ωB97X-D3(BJ) predicts that the gas-phase insertion TaH3Cp2 + SiF2 → TaH2(SiHF2)Cp2 has a r(Ta···H) in the product (cleaved bond) of 3.46 Å, a Mayer bond order between the formerly bonded Ta and H atoms in the product of 0.00, a Ta-Si distance in the product (new bond) of 2.51 Å, a Mayer bond order of the product's new tantalum–silicon bond of 0.95, a Si-H distance in the product (new bond) of 1.49 Å and a Mayer bond order of the product's new silicon–hydrogen bond of 0.92.
ωB97X-D3(BJ) gives the gas-phase protolysis TaH(NH2)2Cp2 + NH3 → Ta(NH2)3Cp2 + H2 a first reactant's reacting Ta–H bond length of 1.76 Å, a Mayer's bond order for the reacting tantalum-hydrogen bond in the first-listed reactant of 0.91, a net charge on the Ta atom in reactant 1 by Hirshfeld partitioning of 0.50 e, a length of the reacting H–N bond in the second reactant of 1.01 Å and a Mayer bond order of the second reactant's reacting hydrogen–nitrogen bond of 1.00.